Simulation summary

YRu (Pm-3m) by GGA-PBEsol → atomic volume 19 Å^3/atom
tetragonal ScAl₂Ga₂N₅ (I4̄m2, no. 119), biaxial ε_∥ = +1%, (001) plane by MACE-MPA-0+D3(BJ) (machine-learned potential) → atomic volume 12 Å^3/atom
monoclinic Ba₂Ir₃Pt (Cm, no. 8) by GGA-PBEsol → atomic volume 20 Å^3/atom
Ti2GeN (R-3m) by r²SCAN → atomic volume 13 Å^3/atom
rhombohedral CdAl₄Sb₄Se (R3m, no. 160), under uniaxial strain of +2.4% in the [112̄0] direction by GGA-PBEsol → atomic volume 29 Å^3/atom
tetragonal UFe₄Si₄ (I4/m, no. 87), biaxial ε_∥ = +1.2%, (001) plane by GGA-PBEsol (remark: not the ground state) → atomic volume 13 Å^3/atom
trigonal Ga₄B₂P₅Sb (P3m1, no. 156) by r²SCAN → atomic volume 18 Å^3/atom
tetragonal Ag₄Ni₅ (I4/mmm, no. 139) by GGA-PBEsol → atomic volume 13 Å^3/atom
tetragonal Sr₃HfZrO₇ (I4mm, no. 107) by GGA-PBEsol → atomic volume 15 Å^3/atom
trigonal Ca₃FeNb₂O₉ (P3̄m1, no. 164) by CHGNet 0.3.0 (machine-learned potential) → atomic volume 13 Å^3/atom
orthorhombic Mo₂RhNi (Pmmn, no. 59), biaxial ε_∥ = +2.25%, (001) plane by GGA-PBEsol → atomic volume 14 Å^3/atom
tetragonal InAl₄As₄Sb (I4̄m2, no. 119), biaxial ε_∥ = +0.8%, (001) plane by HSE → atomic volume 25 Å^3/atom